DFT results

compound, space group, functional, ⟨V_Bader⟩(Tl) [Å3], ⟨V_Bader⟩(Ga) [Å3], ⟨V_Bader⟩(Ge) [Å3], ⟨V_Bader⟩(Te) [Å3]
TlGaGeTe3, Cmcm, r2SCAN+rVV10, 31.1, 16.4, 19.4, 37.7